First-principles data

Calculations on interstitially incorporated Pd in amorphous Ti42Si8N50 (relaxed from the largest voids, mean over sites) with PBEsol on r2SCAN geometries (remark: not checked against measurements; a learned potential made the glass; an estimate, as the glass settled further at some sites; the glass settled further at some sites) yield a formation energy in the Pd-rich limit (bulk Pd reference) of -0.24 eV.

Calculations on the reaction MoH2Cp2(g) + 5 O2(g) → Mo(s) + 10 CO(g) + 6 H2(g) with r2SCAN+rVV10//rev-vdW-DF2 (remark: this method missed its lab check, putting depositions too far uphill) yield a ΔE_elec of reaction of -7.31 eV, a reaction free energy at 200 °C with each gas at 1 bar of -15.69 eV, a reaction free energy at 300 °C with each gas at 1 bar of -17.16 eV and a reaction free energy at 400 °C with each gas at 1 bar of -18.63 eV.

With DFT-r2SCAN, we obtain for an O atom (bonded to 1 In and 2 Ga; 3.74 Å from the defect) at an O vacancy holding one H (charge +1; as H on metal; the missing O was bonded to 1 In and 2 Ga; nearest metals Ga at 1.9 Å, In at 2.3 Å, Ga at 2.8 Å, In at 3.5 Å and In at 3.6 Å) in a-InGaO (In:Ga = 1:1) (remark: such values missed their lab check; a learned potential made the glass) a ¹⁷O quadrupole coupling constant (C_Q) of 4.07 MHz and a ηQ of 0.26.

With r2SCAN ΔSCF on r2SCAN+rVV10 geometries, we obtain for a Hf atom (bonded to 4 Cl, and to O and N of the surface) of intact adsorbed HfCl4 on aminated monoclinic HfO2(001), with 3.8 bridging NH2 and 3.8 bridging OH per nm² (coverage 0.95 per nm²) (remark: its lab check passed, but had no case like this; the surface is metastable, as it has a lower form; less sure for a transition metal in a compound) a Hf 4f7/2 CLS relative to the substrate component of 0.80 eV, an initial-state contribution to the substrate-referenced hafnium 4f7/2 binding-energy shift of 0.73 eV and a final-state term of ΔEB(Hf 4f7/2) relative to the substrate peak of 0.07 eV.

With r2SCAN with half a core hole, we obtain for an O atom (neighbours Zn at 2.11 Å (which has 4 O), In at 2.14 Å (6 O), In at 2.23 Å (5 O), In at 2.26 Å (5 O)) in a-InZnO (In:Zn = 1:1) (defect-free, quenched sample 7, 1 eV broadening, energy scale calibrated to ZnO's measured peak) (remark: such values missed their lab check; a learned potential made the glass) an O K-edge absorption onset at a cross section of 0.25 Mb of 531.20 eV, a normalized first moment of the O K-edge XAS spectrum over 528–548 eV of 538.27 eV, an O K-edge XAS peak position (1st of 3 peaks) of 533.8 eV, an O K-edge absorption peak energy (2nd of 3 peaks) of 537.6 eV and an O K-edge absorption peak energy (3rd of 3 peaks) of 546.1 eV.

With r2SCAN+rVV10, we obtain for the reaction (O)2AlCl* + H2O → (O)2Al(OH)* + HCl (co-reactant's ligand exchange; following O-H* + AlCl3 → O-AlCl2* + HCl and then O-H* + O-AlCl2* → (O)2AlCl* + HCl; the grafted Al is bonded to two O and one OH of the surface) on SiO2 (amorphous, OH coverage 4.1 nm⁻²) (1.45 nm² cell) (remark: one patch of a glass that a learned potential made) an equilibrium length of the product's newly created Al-O bond of 1.69 Å and an equilibrium length of the product's newly created H-O bond of 0.97 Å.

With DFT-r2SCAN, we obtain for K on Al's site in Al (space group Fm-3m) (remark: not checked against measurements) a K defect formation energy (reference: elemental bulk K) of 3.31 eV.

With DFT-r2SCAN, we obtain for an O atom (bonded to 4 Zn; 3.62 Å from the defect) at an O vacancy (charge 0; the missing O was bonded to 1 In, 1 Ga and 2 Zn; nearest metals Ga at 1.6 Å, In at 1.6 Å, Zn at 2.7 Å, Zn at 2.9 Å and Ga at 3.1 Å) in amorphous 1:1:2 indium-gallium-zinc oxide (remark: such values missed their lab check; a learned potential made the glass) a ¹⁷O quadrupole coupling constant (C_Q) of 3.19 MHz and a ηQ of 0.70.

With PBEsol on HSE06 geometries, we obtain for a defect pair of a substitutional Cl impurity at the O site and a substitutional Nb impurity at the Zr site in monoclinic zirconia (charge +1, spin 1/2, on the O site with 3 Zr at a mean 2.09 Å, about C1 symmetry, nucleus: Cl with 1 Nb at 2.37 Å, 2 Zr at 2.45 to 2.62 Å and 3 O at 2.63 to 2.70 Å, part of the defect, 2.37 Å from the atom with the most spin) a spin density integrated over the atom's Voronoi cell of 0.026 electrons.

With DFT-r2SCAN, we obtain for Be-doped AlP (F-43m, 3.8×10²⁰ cm⁻³, 1.56% of Al sites substituted) (periodic array of neutral dopants, at the undoped r2SCAN lattice, no spin-orbit coupling) (remark: not checked against measurements) a VBM shift upon doping, with host-core alignment of 0.061 eV, an unfolded spectral weight of the valence band maximum of 95 %, a proportion of the VBM wavefunction residing on Be of 0.8 %, a dopant-induced CB edge shift (host-core reference) of 0.039 eV, a Bloch spectral weight of the CB edge of 100 % and a beryllium character of the conduction band edge of 0.3 %.

With ωB97X-D3(BJ), we obtain for the gas-phase insertion SiH3N(CH3)2 + GeH2 → CH3N(CH3)SiH2GeH3 a S(products) − S(reactants) at 298 K and 1 bar of -154.6 J/(mol K) and a zero-point energy correction to the reaction enthalpy of 12.3 kJ/mol.

With r2SCAN ΔSCF, we obtain for an O atom (neighbours Ga at 1.84 Å (which has 4 O), Ga at 1.89 Å (4 O), Zn at 2.01 Å (5 O); 2.53 Å from the defect) at an O vacancy with one H 3.9 Å away (charge -1; as H on metal; the missing O was bonded to 2 In and 1 Ga; the metals nearest to the vacant site are In at 1.6 Å, In at 2.0 Å, In at 2.9 Å, In at 3.5 Å and Ga at 3.5 Å) in amorphous InGaZnO4 of low density (5.24 g/cm³) (remark: not checked against measurements; a learned potential made the glass; metals trap two of the electrons, and in HSE06 such forms are almost never as stable as charge +1; without the cell's charged background, about 0.2 eV higher per unit of positive charge) an EB(O 1s) − ⟨EB(O 1s, defect-free film)⟩ of 0.18 eV.

Calculations on a C atom (in C3H9Si; bonded to 3 H and Si, and to Y of the surface) of reacted SiMe3Cl (split into C3H9Si (on O and Y) and Cl (on Y)) on bare bixbyite Y2O3(111) (coverage 0.52 per nm²) with PBEsol ΔSCF on r2SCAN+rVV10 geometries (remark: its lab check passed, but had no case like this; other products may be lower) yield a C 1s binding energy (referenced to the vacuum level of the adsorbate-free surface, calibrated to one measured line) of 289.61 eV.

With rev-vdW-DF2, we obtain for the reaction Sc(acac)3* + H* → Sc(acac)2* + Hacac* on Al/Sc-terminated Al3Sc(111) precovered with 6.9 H per nm² (2.03 nm² cell, Hacac: acetylacetone (enol), acac: acetylacetonate) (remark: the saddle has no imaginary mode on a rigid slab; the layer rearranges into a higher form than its reference, and a lower one may exist; the search may have missed a lower arrangement of the layer; the barrier may be too low, as DFT didn't follow the whole path; DFT didn't follow the whole path) a breaking Sc-O bond distance at the TS of 2.70 Å, a length of the forming O-H bond in the transition state of 0.99 Å, a net Bader charge of the adsorbate at the transition state of -3.17 e and an E_ZPE(TS) − E_ZPE(IS) of 0.09 eV.

Calculations on a β-Ga2O3(100) slab in vacuum (6 cation layers, bulk space group C2/m) (indexed on a 12.2 × 3.0 × 5.8 Å cell, 2×1 cell, bare, doped with 1 Sn for Ga and 1 N for O per 35 Å² cell, dopants in the second cation layer) with LDA on r2SCAN+rVV10 geometries (remark: not checked against measurements) yield a solution energy (taking up rutile SnO2 and NH3 and giving off β-Ga2O3 and H2O) of 1.694 eV per Sn and a ΔE_vac(doped) − ΔE_vac(undoped) with ΔE_vac taken as dopant-side face minus far face of -0.20 eV.

Calculations on an O atom (bonded to 3 Ga; 2.99 Å from the defect) at an O vacancy (charge 0; the missing O was bonded to 1 In and 2 Ga; nearest metals Ga at 1.7 Å, In at 1.8 Å, Ga at 2.4 Å, Ga at 3.4 Å and Ga at 3.4 Å) in amorphous In-Ga oxide (In:Ga = 1:2) with DFT-r2SCAN (remark: not checked against measurements; a learned potential made the glass; it may ionize in a larger cell; with the core hole its sign may differ) yield an O 1s binding energy shift in the initial-state approximation, relative to the O mean in the pristine film of -0.32 eV and an initial-state ΔBE(O 1s) vs. the same atom without the defect of -0.33 eV.

Calculations on hydrogen transfer from CH2NH* to the Sc/Si-terminated ScSi(010) surface (c < a < b axis convention) to give CH2N* and H* with rev-vdW-DF2 (remark: this method missed its lab check) yield an activation energy from the adsorbed reactant of 1.05 eV and a transition-state energy referenced to the vapour-phase reactant of -0.69 eV.

With RPBE//rev-vdW-DF2, we obtain for H2O2(ads) → 2 OH(ads) on Rh(111) with 11.9 preadsorbed O atoms per nm² (1.01 nm² cell) (remark: not checked against measurements) a reaction energy E_rxn, non-interacting separate adsorbates of -0.92 eV.

Calculations on Bi diffusion along the Σ5 (210)[001] symmetric tilt grain boundary in fcc Cu with DFT-PBEsol (remark: the same calculation in r2SCAN missed its lab check) yield an energy of substitutional Bi above the most favourable Bi configuration there of 0.54 eV, an energy of the Bi_Cu–V_Cu pair relative to the most stable Bi state there of 0.00 eV and a relative energy of the Bi interstitial or interstitialcy, referenced to the most stable Bi state there of 0.68 eV.

With rev-vdW-DF2//r2SCAN+rVV10, we obtain for the etch step (*Ge)2(*SiCl)SiCl + Cl(g) → (*Ge)(*SiCl)SiCl2 + *Ge• (Cl• breaking the Si-Ge back bond, from the Si side; Ge in place of two of the site's Si neighbours) on Si(100)-(2×1), with one Cl on each dimer atom (1.18 nm² cell) (remark: not checked against measurements; its electronic state is in doubt; without the halogen atom's spin-orbit coupling) a product energy with respect to the separated reactants of -1.62 eV.

Calculations on interstitial hydrogen near the interface between Si3N4 and Si(111) (4.1 Å into the Si from interface 2, bonded to 2 Si at charge +1, bonded to 1 Si at charge -1) with DFT-r2SCAN (remark: one site in one model; shallow levels aren't counted) yield a stable charge state q for EF = EV (Si) of 1 e and a stable charge state at the Si CBM of 0.00 e.

Calculations on heavily Ce-doped α-Ga2O3 (R-3c), [Ce] = 6.5×10²⁰ cm⁻³ (1.56% of Ga sites) (periodic array of neutral dopants, at the undoped r2SCAN lattice, no spin-orbit coupling) with DFT-r2SCAN (remark: not checked against measurements; dopant states pin the Fermi level, so the carrier count is an estimate) yield a mean energy of the second-lowest minority-spin Ce f level in the conduction band (above the valence band edge) of 6.45 eV, a bottom of the second-lowest minority-spin Ce f level in the conduction band (above the valence band edge) of 6.37 eV, a top of the second-lowest minority-spin Ce f level in the conduction band (above the valence band edge) of 6.53 eV, a filling of the second-lowest minority-spin Ce f level in the conduction band of 0.0 % and a share on Ce of the second-lowest minority-spin Ce f level in the conduction band of 68 %.

Calculations on the etch step (*Ge)2GeH2 → the surface without it + GeH2(g) (GeH2 leaving; once the site has reacted with 1 H2) on hydrogen-passivated Si0.5Ge0.5(100)-2×1 surface with a single H bonded to every dimer atom (1.22 nm² cell) with r2SCAN+rVV10 (remark: its k-points omit Γ, so the gap may be too wide; one random arrangement of the alloy) yield a highest occupied orbital energy of the initial slab on the absolute vacuum scale of -5.06 eV, a position of the slab's lowest empty level prior to reaction, with the vacuum level set to zero of -3.32 eV, an E_HOMO of the reacted slab (E_vac = 0, any gas product removed) of -5.17 eV and an E_LUMO − E_vac of the slab (after the step, any gaseous product desorbed) of -4.50 eV.

With RPBE//r2SCAN+rVV10, we obtain for the ligand transfer F* + AlCl(CH3)2 → CH3* + AlFCl(CH3), which hands CH3 to a top Hf atom (originally bonded to 6 F; already with 2 CH3 in place of as many F) on HfF4(100) (1.52 nm² cell) (remark: r2SCAN+rVV10 missed its lab check on barriers; a lower path may exist; the barrier may be largely the molecule's release from another site) a reaction barrier with respect to the adsorbed reactant of 2.40 eV and a ΔETS (relative to the separated reactants) of 2.25 eV.